First-principles data

HSE gives a neutral interstitial hydrogen atom in lanthanum tantalum oxide LaTa4O12 in Im-3m (34-site supercell) a density of states N(E) averaged over approximately E_F ± 0.4 eV of 0.249 states/eV per atom. TASK gives the strontium technetium oxide SrTcO3 in Imma a density of states N(E) averaged over approximately E_F ± 0.4 eV of 0.613 states/eV per atom. GGA-PBEsol gives the Ti-Ag-Al compound TiAgAl5 in Cm a density of states N(E) averaged over approximately E_F ± 0.4 eV of 0.484 states/eV per atom. HSEsol gives a neutral vanadium antisite on the ruthenium site (site 1 of 2) in V-W-Ru compound VWRu6 in P-6m2 (24-site supercell) a density of states N(E) averaged over approximately E_F ± 0.4 eV of 0.734 states/eV per atom. BEEF-vdW predicts that the Ir-Co-Ni compound IrCo5Ni4 in P3m1 has a density of states N(E) averaged over approximately E_F ± 0.4 eV of 1.215 states/eV per atom, a spin polarization P close to the Fermi level of -58.44 % and a largest local magnetic moment (spin contribution) of 1.819 μB. HSE predicts that a neutral silver vacancy (site 1 of 4) in Ag-Al compound Ag5Al3 in Cm (32-site supercell) has a density of states N(E) averaged over approximately E_F ± 0.4 eV of 0.217 states/eV per atom. DFT-LDA gives 4Hb-TaS2 a density of states N(E) averaged over approximately E_F ± 0.4 eV of 0.525 states/eV per atom. rev-vdW-DF2 gives nickel on the palladium site in Mg-Pd-Zn compound Mg5PdZn2 in Fmmm (1-in-4 replacement) a density of states N(E) averaged over approximately E_F ± 0.4 eV of 0.333 states/eV per atom. OFR2 predicts that zirconium on the titanium site in Ti-Nb-Co-Al compound TiNbCo4Al2 in P-4m2 (1-in-4 replacement) has a density of states N(E) averaged over approximately E_F ± 0.4 eV of 0.821 states/eV per atom. SCAN gives the magnesium rhodium cobalt silicide MgRhCoSi in F-43m a density of states N(E) averaged over approximately E_F ± 0.4 eV of 0.405 states/eV per atom. r2SCAN+SOC gives Ca substituting for Sr in BaSr2Pd in Cmcm (1 in 12) a density of states N(E) averaged over approximately E_F ± 0.4 eV of 0.772 states/eV per atom. r2SCAN+rVV10 gives Nb substituting for Ag in hcp Ag in P63/mmc (2.78% Nb) a density of states N(E) averaged over approximately E_F ± 0.4 eV of 0.365 states/eV per atom. N12 predicts that Y4Au2MgGa in C2/m has a density of states N(E) averaged over approximately E_F ± 0.4 eV of 0.916 states/eV per atom. PBEsol+SOC gives the cobalt nickel indium antimonide CoNiInSb in Pmma a density of states N(E) averaged over approximately E_F ± 0.4 eV of 0.710 states/eV per atom, a largest local magnetic moment (spin contribution) of 0.849 μB and a highest atom-resolved orbital moment m_L in absolute value of 0.065 μB. DFT-LDA gives antimony on the tin site (site 3 of 3) in Cu-Sn-Bi compound Cu4Sn3Bi in Pmm2 (x_Sb = 16.7%) a density of states N(E) averaged over approximately E_F ± 0.4 eV of 0.341 states/eV per atom. HSE gives ZrIn2Al in I4/mmm a density of states N(E) averaged over approximately E_F ± 0.4 eV of 0.275 states/eV per atom. HSE predicts that a neutral interstitial boron atom in niobium tungsten sulfide Nb3WS8 in Cm (36-site supercell) has a density of states N(E) averaged over approximately E_F ± 0.4 eV of 0.325 states/eV per atom. DFT-LDA gives a neutral chromium antisite on the arsenic site (next to 3 Cr and 6 Ti) in titanium chromium arsenide TiCrAs in P-62m (27-site supercell) a density of states N(E) averaged over approximately E_F ± 0.4 eV of 0.692 states/eV per atom. r2SCAN+rVV10 predicts that a neutral rhodium antisite on the titanium site in Mg-Ti-Rh compound Mg3TiRh4 in R-3m (32-site supercell) has a density of states N(E) averaged over approximately E_F ± 0.4 eV of 0.529 states/eV per atom. GGA-PBEsol gives Fe substituting for In in Ni3In in Pm-3m (1 in 8) a density of states N(E) averaged over approximately E_F ± 0.4 eV of 1.059 states/eV per atom, a spin polarization P close to the Fermi level of -28.42 %, a total magnetic moment per cell of 9.784 μB and a largest local magnetic moment (spin contribution) of 2.890 μB. rev-vdW-DF2 gives a neutral Cu vacancy in NiCuSn2 in Pmma (32-atom cell) a density of states N(E) averaged over approximately E_F ± 0.4 eV of 0.484 states/eV per atom. DFT-LDA gives bcc W a density of states N(E) averaged over approximately E_F ± 0.4 eV of 0.557 states/eV per atom. SCAN+rVV10 gives a neutral Ta-on-Ti antisite (site 2 of 3) in Ti3TaAl2N2 in P3m1 (32-atom cell) a density of states N(E) averaged over approximately E_F ± 0.4 eV of 0.383 states/eV per atom. HSE gives Zn substituting for Al (site 1 of 5) in WMoAl10 in P312 (1 in 30) a density of states N(E) averaged over approximately E_F ± 0.4 eV of 0.137 states/eV per atom. mBEEF gives silicon on the carbon site (site 1 of 2) in Nb4Ta3C2N5 in P3m1 (x_Si = 25%) a density of states N(E) averaged over approximately E_F ± 0.4 eV of 0.365 states/eV per atom. optPBE-vdW gives a neutral indium vacancy (site 1 of 2) in Ti-Au-In compound Ti5AuIn4 in P4/mmm (40-site supercell) a density of states N(E) averaged over approximately E_F ± 0.4 eV of 1.036 states/eV per atom. HSE12s predicts that germanium on the indium site (9-fold site) in Y-Pt-In compound Y3PtIn5 in P31m (1-in-15 replacement) has a density of states N(E) averaged over approximately E_F ± 0.4 eV of 0.274 states/eV per atom. r²SCAN predicts that Hf2Sn in I4/mcm has a density of states N(E) averaged over approximately E_F ± 0.4 eV of 0.399 states/eV per atom. r²SCAN predicts that a neutral H interstitial in YSc2S3 in P-3m1 (24-atom cell) has a density of states N(E) averaged over approximately E_F ± 0.4 eV of 0.458 states/eV per atom. r2SCAN+D3(BJ) gives nitrogen on the sulfur site (site 6 of 6) in Sn4TaS6Se4 in P3m1 (1-in-18 replacement) a density of states N(E) averaged over approximately E_F ± 0.4 eV of 0.281 states/eV per atom. r2SCAN+rVV10 gives sodium on the calcium site in calcium niobium oxide CaNbO3 in R3c (1-in-6 replacement) a density of states N(E) averaged over approximately E_F ± 0.4 eV of 0.286 states/eV per atom. r2SCAN+SOC gives La5Pd5Zn2 in C2/m a density of states N(E) averaged over approximately E_F ± 0.4 eV of 0.624 states/eV per atom.